r2SCAN run on low-density non-crystalline InGaZnO4 (mass density 4.75 g/cm³), Zn atom (bonded to 4 O at 1.90 to 2.07 Å), pristine structure from quench run 8 (remark: such values missed their lab check; a learned potential made the glass) finished: ⁶⁷Zn quadrupole coupling constant (C_Q) = 21.3 MHz, quadrupolar asymmetry = 0.88
r2SCAN run on amorphous In-Ga-Zn oxide (In:Ga:Zn = 4:2:3), Zn atom (bonded to 4 O; 3.08 Å from the defect) at an O vacancy holding one H (charge -1; as H on metal; the missing O was bonded to 1 In, 1 Ga and 1 Zn; nearest metals Ga at 1.4 Å, In at 1.8 Å, Zn at 2.2 Å, In at 3.2 Å and Zn at 3.3 Å) (remark: such values missed their lab check; a learned potential made the glass; it may ionize in a larger cell; metals trap two of the electrons, and in HSE06 such forms are almost never as stable as charge +1; the sign means little, as η is near 1) finished: ⁶⁷Zn quadrupole coupling constant (C_Q) = 28.7 MHz, quadrupolar asymmetry = 0.93
r2SCAN run on amorphous In-Ga-Zn-O (In:Ga:Zn = 3:1:2), Zn atom (bonded to 4 O at 1.91 to 2.06 Å), pristine structure from quench run 2 (remark: such values missed their lab check; a learned potential made the glass) finished: ⁶⁷Zn quadrupole coupling constant (C_Q) = 25.3 MHz, quadrupolar asymmetry = 0.42
HSE06 on r2SCAN geometries run on amorphous In-Ga-Zn-O (In:Ga:Zn = 1:3:2), Zn atom (bonded to 4 O; 3.42 Å from the defect) at interstitial H (charge -1; as H on metal; nearest metals Zn at 1.8 Å, In at 1.9 Å, Ga at 2.7 Å, In at 3.2 Å and Ga at 3.2 Å) (remark: such values missed their lab check; a learned potential made the glass; usually not the lowest form at this charge) finished: ⁶⁷Zn quadrupole coupling constant (C_Q) = -23.9 MHz
r2SCAN run on non-crystalline In-Zn oxide of metal composition In:Zn = 1:2, Zn atom (bonded to 4 O; 2.34 Å from the defect) at interstitial H (charge -1; as a hydroxyl; nearest metals Zn at 2.3 Å, Zn at 2.6 Å, Zn at 2.6 Å, Zn at 2.6 Å and Zn at 2.7 Å) (remark: such values missed their lab check; a learned potential made the glass; it may ionize in a larger cell; metals trap two of the electrons, and in HSE06 such forms are almost never as stable as charge +1) finished: ⁶⁷Zn quadrupole coupling constant (C_Q) = -18.6 MHz, quadrupolar asymmetry = 0.47
HSE06 on r2SCAN geometries run on non-crystalline In-Zn oxide of metal composition In:Zn = 1:5, Zn atom (bonded to 4 O; 3.83 Å from the defect) at an O vacancy (charge 0; the missing O was bonded to 4 Zn; nearest metals Zn at 1.4 Å, Zn at 1.7 Å, Zn at 2.1 Å, Zn at 2.5 Å and Zn at 3.6 Å) (remark: such values missed their lab check; a learned potential made the glass; the sign means little, as η is near 1) finished: ⁶⁷Zn quadrupole coupling constant (C_Q) = 20.9 MHz
HSE06 on r2SCAN geometries run on amorphous In-Ga-Zn-O (In:Ga:Zn = 1:3:6), Zn atom (bonded to 4 O at 1.97 to 1.99 Å), pristine structure from quench run 4 (remark: such values missed their lab check; a learned potential made the glass) finished: ⁶⁷Zn quadrupole coupling constant (C_Q) = -10.0 MHz
LAK on r2SCAN geometries run on amorphous In-Ga-Zn-O (In:Ga:Zn = 1:1:2), Zn atom (neighbours O at 1.94, 1.98 and 2.12 Å; H at 1.66 Å; nearest metal Zn at 2.89 Å; 1.66 Å from the defect) at an O vacancy holding one H (charge +1; as H on metal; the missing O was bonded to 1 Ga and 2 Zn; nearest metals Zn at 1.7 Å, Zn at 1.8 Å, Ga at 2.6 Å, Zn at 3.1 Å and Ga at 3.2 Å) (remark: such values missed their lab check; a learned potential made the glass) finished: ⁶⁷Zn quadrupole coupling constant (C_Q) = 19.9 MHz, quadrupolar asymmetry = 0.67
r2SCAN run on amorphous In-Ga-Zn-O (In:Ga:Zn = 1:2:1), Zn atom (neighbours O at 1.92, 2.04 and 2.05 Å; H at 1.61 Å; nearest metal Ga at 3.00 Å; 1.61 Å from the defect) at interstitial H (charge -1; as H on metal; nearest metals Zn at 1.6 Å, In at 2.2 Å, Ga at 2.2 Å, Ga at 3.3 Å and Zn at 3.6 Å) (remark: such values missed their lab check; a learned potential made the glass; usually not the lowest form at this charge; includes a lasting rearrangement of the glass) finished: ⁶⁷Zn quadrupole coupling constant (C_Q) = -26.7 MHz, quadrupolar asymmetry = 0.39
r2SCAN run on amorphous Ga-Zn oxide (Ga:Zn = 1:5), Zn atom (neighbours O at 1.90, 1.96, 2.01 and 2.10 Å; nearest metal Ga at 2.95 Å; 2.63 Å from the defect) at interstitial H (charge +1; as a hydroxyl; nearest metals Zn at 2.4 Å, Zn at 2.6 Å, Zn at 2.6 Å, Zn at 3.0 Å and Ga at 3.0 Å) (remark: such values missed their lab check; a learned potential made the glass) finished: ⁶⁷Zn quadrupole coupling constant (C_Q) = 21.6 MHz, quadrupolar asymmetry = 0.85
HSE06 on r2SCAN geometries run on non-crystalline In-Zn oxide of metal composition In:Zn = 1:1, Zn atom (bonded to 4 O; 3.92 Å from the defect) at interstitial H (charge -1; as H on metal; nearest metals Zn at 1.7 Å, Zn at 1.8 Å, In at 2.8 Å, Zn at 2.9 Å and Zn at 3.1 Å) (remark: such values missed their lab check; a learned potential made the glass; usually not the lowest form at this charge) finished: ⁶⁷Zn quadrupole coupling constant (C_Q) = 25.6 MHz
r2SCAN run on non-crystalline Ga-Zn oxide of metal composition Ga:Zn = 1:2, Zn atom (bonded to 4 O; 3.11 Å from the defect) at an O vacancy holding one H (charge +1; as H on metal; the missing O was bonded to 2 Ga and 1 Zn; nearest metals Ga at 1.7 Å, Zn at 2.9 Å, Ga at 3.0 Å, Zn at 3.4 Å and Zn at 3.4 Å) (remark: such values missed their lab check; a learned potential made the glass) finished: ⁶⁷Zn quadrupole coupling constant (C_Q) = -18.2 MHz, quadrupolar asymmetry = 0.47
r2SCAN run on amorphous In-Ga-Zn oxide (In:Ga:Zn = 5:1:3), Zn atom (bonded to 4 O; 3.97 Å from the defect) at an O vacancy holding two H (charge 0; as two H on metals; the missing O was bonded to 3 In and 1 Zn; nearest metals In at 2.0 Å, In at 2.5 Å, Zn at 2.5 Å, In at 2.7 Å and In at 2.8 Å) (remark: such values missed their lab check; a learned potential made the glass; includes a lasting rearrangement of the glass) finished: ⁶⁷Zn quadrupole coupling constant (C_Q) = 18.6 MHz, quadrupolar asymmetry = 0.12
LAK on r2SCAN geometries run on non-crystalline In-Zn oxide of metal composition In:Zn = 1:3, Zn atom (neighbours O at 1.92, 1.94 and 2.09 Å; H at 1.76 Å; nearest metal Zn at 2.95 Å; 1.76 Å from the defect) at an O vacancy holding two H (charge +2; as one H on metal and a hydroxyl; the missing O was bonded to 3 In and 1 Zn; nearest metals Zn at 2.1 Å, In at 2.1 Å, In at 2.2 Å, In at 2.7 Å and Zn at 2.8 Å) (remark: such values missed their lab check; a learned potential made the glass) finished: ⁶⁷Zn quadrupole coupling constant (C_Q) = 24.7 MHz, quadrupolar asymmetry = 0.73
HSE06 on r2SCAN geometries run on amorphous In-Ga-Zn-O (In:Ga:Zn = 2:1:2), Zn atom (bonded to 3 O; to 4 O without the defect; 1.71 Å from the defect) at an O vacancy (charge 0; the missing O was bonded to 2 In and 2 Zn; nearest metals Zn at 1.6 Å, Zn at 1.7 Å, In at 1.9 Å, In at 2.6 Å and Ga at 3.4 Å) (remark: such values missed their lab check; a learned potential made the glass) finished: ⁶⁷Zn quadrupole coupling constant (C_Q) = 19.0 MHz
r2SCAN run on amorphous In-Ga-Zn-O (In:Ga:Zn = 2:2:1), Zn atom (bonded to 4 O at 1.95 to 1.98 Å), pristine structure from quench run 5 (remark: such values missed their lab check; a learned potential made the glass) finished: ⁶⁷Zn quadrupole coupling constant (C_Q) = 11.4 MHz, quadrupolar asymmetry = 0.66
LAK on r2SCAN geometries run on amorphous In-Ga-Zn-O (In:Ga:Zn = 2:1:1), Zn atom (bonded to 4 O at 1.91 to 2.08 Å), pristine structure from quench run 1 (remark: such values missed their lab check; a learned potential made the glass; the sign means little, as η is near 1) finished: ⁶⁷Zn quadrupole coupling constant (C_Q) = -21.8 MHz
LAK on r2SCAN geometries run on non-crystalline Ga-Zn oxide of metal composition Ga:Zn = 5:1, Zn atom (bonded to 4 O; to 5 O without the defect; 3.80 Å from the defect) at an O vacancy (charge 0; the missing O was bonded to 3 Ga; nearest metals Ga at 1.6 Å, Ga at 1.6 Å, Ga at 2.3 Å, Ga at 3.3 Å and Ga at 3.7 Å) (remark: such values missed their lab check; a learned potential made the glass; the sign means little, as η is near 1) finished: ⁶⁷Zn quadrupole coupling constant (C_Q) = 28.2 MHz
HSE06 on r2SCAN geometries run on amorphous In-Ga-Zn-O (In:Ga:Zn = 1:1:4), Zn atom (bonded to 4 O; 3.97 Å from the defect) at interstitial H (charge -1; as a hydroxyl; nearest metals In at 2.5 Å, Zn at 2.7 Å, Zn at 2.7 Å, Zn at 2.7 Å and Zn at 2.7 Å) (remark: such values missed their lab check; a learned potential made the glass; metals trap two of the electrons, and in HSE06 such forms are almost never as stable as charge +1; includes a lasting rearrangement of the glass) finished: ⁶⁷Zn quadrupole coupling constant (C_Q) = -24.0 MHz
HSE06 on r2SCAN geometries run on amorphous In-Ga-Zn-O (In:Ga:Zn = 5:1:6), Zn atom (neighbours O at 1.94, 1.97, 1.97 and 2.10 Å; nearest metal In at 3.05 Å; 2.45 Å from the defect) at interstitial H (charge +1; as a hydroxyl; nearest metals Zn at 2.3 Å, Zn at 2.5 Å, In at 2.5 Å, In at 2.7 Å and In at 2.9 Å) (remark: such values missed their lab check; a learned potential made the glass) finished: ⁶⁷Zn quadrupole coupling constant (C_Q) = 24.0 MHz, quadrupolar asymmetry = 0.68